Within PBE, substitutional bromine on the sulfur site (site 4 of 4) in ordered W₀.₂₅Mo₀.₇₅S₂ [P6̄m2, hexagonal] (on 1 of 24 sublattice sites) (remark: doubtful) is found to have a net spin magnetic moment per cell of 0.000 Bohr magnetons and a largest single-site spin moment (m_max) of 0.000 Bohr magnetons.
Within PBE, Pt substituting for Ru in RuCo3GeSi3 [R3] (1 in 4) is found to have a net spin magnetic moment per cell of 1.56 Bohr magnetons and a largest single-site spin moment (m_max) of 0.220 Bohr magnetons.
Sb substituting for Te in a sheet of WTe2 (under +1% of biaxial strain in its plane, 7.14% Sb) was studied in PBEsol (remark: doubtful: the moment doesn't fit the electron count, so bands are partly filled on this k-mesh), where its net spin magnetic moment per cell equals 0.537 Bohr magnetons and its largest single-site spin moment (m_max) equals 0.042 Bohr magnetons.
Within revPBE, substitutional iron on the titanium site in O₃SrTi [R3m, rhombohedral] (on 1 of 7 sublattice sites) is found to have a net spin magnetic moment per cell of 4 Bohr magnetons and a largest single-site spin moment (m_max) of 3.153 Bohr magnetons.
Within revPBE, neutral antisite silver on the gallium sublattice in ordered AgIn₀.₅Ga₀.₅S₂ [I4̄, tetragonal] (periodic cell with 32 atoms) is found to have a net spin magnetic moment per cell of 0.013 Bohr magnetons and a largest single-site spin moment (m_max) of 0.001 Bohr magnetons.
Within r²SCAN, a neutral calcium monovacancy (site 1 of 3) in rhombohedral Ca₃O₅Si [R3m, rhombohedral] (periodic cell with 27 atoms) is found to have a net spin magnetic moment per cell of 2 Bohr magnetons and a largest single-site spin moment (m_max) of 0.768 Bohr magnetons.
Within PBE+D3, a neutral Al vacancy in AlIn3P2As2 [Pm] (32-atom cell) (remark: doubtful: the moment doesn't fit the electron count, so bands are partly filled on this k-mesh) is found to have a net spin magnetic moment per cell of 0.795 Bohr magnetons and a largest single-site spin moment (m_max) of 0.151 Bohr magnetons.
Substitutional carbon on the nitrogen site (site 3 of 3) in Al₂Ga₃InN₆ [P4̄m2, tetragonal] (x_C = 16.7%) was studied in PBEsol (remark: doubtful), where its net spin magnetic moment per cell equals 0.471 Bohr magnetons and its largest single-site spin moment (m_max) equals 0.205 Bohr magnetons.
A neutral C vacancy (next to 3 Si and 1 Ti) in TiSiC2 [P3m1] (under -1.5% of biaxial strain in the (0001) plane (on the ordered crystal's own axes), 32-atom cell) was studied in AM05 (remark: doubtful), where its net spin magnetic moment per cell equals 0.297 Bohr magnetons and its largest single-site spin moment (m_max) equals 0.034 Bohr magnetons.
Substitutional bismuth on the germanium site in GeSi₂ [P3̄m1, trigonal] (+1% (0001) biaxial strain ({111} of the parent cubic lattice), 1 out of 8 replaced) was studied in HSE06 (remark: doubtful), where its net spin magnetic moment per cell equals 0.500 Bohr magnetons and its largest single-site spin moment (m_max) equals 0.007 Bohr magnetons.
Within rev-vdW-DF2, substitutional oxygen on the nitrogen site (site 5 of 6) in AlBN₂ [Cm, monoclinic] (on 1 of 18 sublattice sites) (remark: doubtful) is found to have a net spin magnetic moment per cell of 0.333 Bohr magnetons and a largest single-site spin moment (m_max) of 0.032 Bohr magnetons.
Within r2SCAN+D3(BJ)-ATM, a neutral bromine monovacancy in a sheet of BrPTi (periodic cell with 36 atoms) is found to have a net spin magnetic moment per cell of 0.968 Bohr magnetons and a largest single-site spin moment (m_max) of 0.087 Bohr magnetons.